Calculated properties

m-Hf0.5Zr0.5O2 (011) slab in vacuum (P21/c, 5 cation layers), Hf and Zr in alternate planes, bare / r2SCAN+rVV10 (remark: not checked against measurements) / specific surface energy (mean of both faces): 2.03 J/m2 / ΔE_tot w.r.t. the bulk P21/c phase: 954.3 meV per cation / absolute value of the vacuum-level discontinuity across the film: 0.39 eV
Rh2Si [Pnma], (100) surface, outer planes as cut: Rh/Rh/Rh/Si at depths of 0.0/0.3/1.0/1.3 Å, axes: 5.5 × 3.9 × 7.4 Å / rev-vdW-DF2 (remark: not checked against measurements) / specific surface energy (at mid-range chemical potentials): 2.68 J/m2 / specific surface energy (Si-poor limit): 2.55 J/m2 / specific surface energy (Si-rich limit): 2.81 J/m2
a free-standing (101) film of 8 cation layers cut from polar orthorhombic (Pca21) HfO2, polar axis c, with 1 × (OH⁻ added on the positive face and H⁺ added on the negative face) per 36 Å² cell / r2SCAN+rVV10 (remark: not checked against measurements) / specific surface energy (mean of both faces, relative to the crystal and free H2O at 0 K): 1.55 J/m2 / relative energy ΔE taking the bulk m-phase (P21/c) and isolated H2O at 0 K as zero: 485.4 meV per cation / parent-crystal ΔE vs. bulk monoclinic (P21/c): 44.8 meV per cation / ΔE per surface charge pair added by H2O uptake, vs. the bare slab (negative if favorable): -3.717 eV
m-ZrO2 (110) slab in vacuum (P21/c, 7 cation layers), bare / r2SCAN+rVV10 (remark: not checked against measurements) / specific surface energy (mean of both faces): 1.88 J/m2 / ΔE_tot w.r.t. the bulk P21/c phase: 647.3 meV per cation / absolute value of the vacuum-level discontinuity across the film: 0.07 eV
cubic Ir [Fm-3m, no. 225], (553) facet, unreconstructed, vicinal to (111) / DFT-PBEsol (remark: not checked against measurements) / specific surface energy: 2.98 J/m2
a free-standing (101) film of 2 cation layers cut from anatase (I41/amd) TiO2, bare / HSE06 on r2SCAN+rVV10 geometries (remark: not checked against measurements) / specific surface energy (mean of both faces): 0.52 J/m2 / absolute value of the vacuum-level discontinuity across the film: 0.00 eV
cubic Rh [Fm-3m, no. 225], (5 -1 1) surface, unreconstructed, vicinal to (100) / LDA on rescaled PBEsol geometries (remark: not checked against measurements) / specific surface energy: 3.14 J/m2
free-standing (110) film of 7 cation layers cut from zinc blende (F-43m) AlN, indexed on a 4.4 × 4.4 × 4.4 Å cell, bare / r2SCAN on r2SCAN+rVV10 geometries (remark: not checked against measurements) / specific surface energy (mean of both faces): 2.55 J/m2 / energy relative to bulk wurtzite (P63mc): 659.8 meV per cation / energy of the crystal that it was cut from relative to the bulk wurtzite (P63mc) phase: 48.1 meV per cation / absolute value of the vacuum-level discontinuity across the film: 0.00 eV
6-cation-layer free-standing (10-10) slab of hexagonal wurtzite GaN (P63mc), 2×1 cell, with 3 H2O taken up on each face per 33 Å² cell / one-shot HSE06 on r2SCAN+rVV10 orbitals and geometries (remark: the same calculation in r2SCAN+rVV10 missed its lab check) / specific surface energy (mean of both faces, relative to the crystal and free H2O at 0 K): -0.78 J/m2 / adsorption energy per H2O relative to the bare film (negative if favorable): -1.771 eV
hexagonal Ti5Si3 [P6_3/mcm, no. 193], (10-10) facet, outer planes as cut: Si2/Ti2/Ti2/Ti2Si2 at depths of 0.0/0.4/0.9/2.5 Å / RPBE//rev-vdW-DF2 (remark: not checked against measurements) / specific surface energy: 1.96 J/m2
orthorhombic Ni2Si [Pnma, no. 62], (102) facet, outer planes as cut: Ni2/Ni2/Ni/Ni at depths of 0.0/0.3/0.8/1.2 Å, axes: 5.0 × 3.7 × 7.0 Å / RPBE//rev-vdW-DF2 (remark: not checked against measurements) / specific surface energy (at mid-range chemical potentials): 2.02 J/m2
hexagonal VSi2 [P6_222, no. 180], (10-13) facet, outer planes as cut: Si2/V/Si2/Si at depths of 0.0/0.3/0.6/0.9 Å / r2SCAN+rVV10//rev-vdW-DF2 (remark: not checked against measurements) / specific surface energy (at mid-range chemical potentials): 2.70 J/m2